Computed values

Within PBEsol, the (0 0 1) face of MnS2 (manganese disulfide) (#205) (10.9 Å slab) is found to have a vacuum work function of 4.9 eV.

The (11-20) surface of delafossite PdCoO2 (R-3m) (8.6 Å film) was studied in PBEsol+U (remark: doubtful: it includes the strain energy of another functional's geometry), where its surface energy σ equals 1.8 J/m².

The (110) surface of NaBi (P4/mmm) (4.8 Å film) was studied in r2SCAN+D4 (remark: doubtful), where its vacuum work function equals 2.9 eV.

The (1 1 0) face of Nb4TiN5 (#139) (4.4 Å slab) was studied in PBE, where its electronic density of states near the Fermi level (within about 0.2 eV) equals 0.608 states/eV per atom.